First-principles data

compound & symmetry & functional & result \\
\hline
Pd$_8$BiP$_2$ & C2/m, #12 & DFT-r2SCAN & mean Bader basin volume V$_{Bader}$ of Pd 16.2 Å3; mean Bader basin volume V$_{Bader}$ of Bi 19.9 Å3; mean Bader basin volume V$_{Bader}$ of P 12.2 Å3 \\
CrNi$_6$Rh & P$\bar{6}$m2, #187 & DFT-r2SCAN & imaginary dielectric function ε$_2$ (interband only) at 3 eV 14; imaginary dielectric function ε$_2$ (interband only) at 5 eV 6.7 \\
nickel thiogallate (NiGa$_2$S$_4$) & P$\bar{3}$m1, #164 & r2SCAN+rVV10 & Ga quadrupolar coupling magnitude 29.1 MHz; maximum gallium nuclear quadrupole resonance (NQR) frequency 14.5 MHz \\
RbNa$_2$AcI$_6$ & R3, #146 & r2SCAN+rVV10 & I 5p-band center vs. VBM (occupied states) -0.85 eV \\
La$_4$Ti$_9$Si$_4$O$_{30}$ & C2/m, #12 & DFT-HSE06 & computed band-gap energy 0.0 eV \\
Ba2CuGe2Si & Fmmm & DFT-r2SCAN & nearest-neighbour bond length d(Cu–Si) 2.37 angstrom; nearest-neighbour bond length d(Cu–Ge) 2.45 angstrom; nearest-neighbour bond length d(Ba–Cu) 3.48 angstrom; nearest-neighbour bond length d(Ba–Si) 3.48 angstrom \\
CsSrAg2Te4 & I4mm & r2SCAN+rVV10 & computed band-gap energy (incl. SOC) 0.00 eV \\
Cs$_2$SiH$_5$F & I4mm, #107 & DFT-r2SCAN & E above hull 0.0 meV per atom; energy of cohesion 2.87 eV atom⁻¹; density 3.30 g/cm³ \\
AgCrSnS3 & Cmcm & DFT-r2SCAN & Ag 4d orbital occupancy per atom 9.8; Ag 4d-band center vs. VBM (occupied states) -4.09 eV; Cr 3d orbital occupancy per atom 4.7; Cr 3d-band center vs. VBM (occupied states) -2.46 eV; Sn 5s orbital occupancy per atom 1.6; Sn 5s-band center vs. VBM (occupied states) -6.41 eV \\
Ca$_2$Zn$_5$Ga & Cmcm, #63 & DFT-r2SCAN & spectral extent of optical hyperbolicity 0.00 eV; mean interband ε″ (800–2500 nm) 50 \\
copper(II) diselenite (CuSe$_2$O$_5$) & P2$_1$/c, #14 & DFT-r2SCAN & ΔE to next VB (same spin) 0.01 eV \\
perovskite CaRhO$_3$ & Pnma, #62 & DFT-r2SCAN & mean Bader charge on calcium atoms 1.60 e; mean Bader charge on rhodium atoms 1.59 e; mean Bader charge on oxygen atoms -1.06 e \\